Computed values

| Formula | Case | Method | Remark | Result |
|---|---|---|---|---|
| bare β-Mo2N(001) | etch step *NH + HBr(g) → Br (on 3 Mo) + *NH-H (HBr splitting its H-Br bond; once the site has reacted with 1 HBr), 1.44 nm² cell | r2SCAN+rVV10 | r2SCAN+rVV10's magnetism here may be an artefact; the surface is metastable, as it has a lower form | length of the newly formed N-H bond in the product 1.02 angstrom |
| non-crystalline Si3N4 with areal densities of 4.3 fluorine atoms/nm² and 4.3 NH groups/nm² | etch step H(g) → H (on the site's neighbour N), with none of the surface's bonds parted (the first reaction of H• near the Si-N back bond (to *NH) of (*N)2(*NH)SiF), near the site: one N that starts bonded to H at 1.01, Si at 1.69 and Si at 1.71 Å, 1.16 nm² cell | r2SCAN+rVV10 | its edge-sharing tetrahedra may be unusually reactive; one patch of a glass that a learned potential made; one site of one small amorphous model; the surface is metastable, as it has a lower form | length of the newly formed N–H bond in the product 1.02 angstrom |